Calculated properties

Ge(111), each top Ge atom capped by one H, after adsorption of 4.8 HCl nm⁻², 1.25 nm² surface cell | r2SCAN+rVV10 (remark: a rebuilt layer, which a real surface needn't reach; from a provisional projection) | mean H-Ge ICOHP (added H bonded to 1 Ge): -6.10 eV | mean H-Ge bond order ICOBI (added H bonded to 1 Ge): 0.93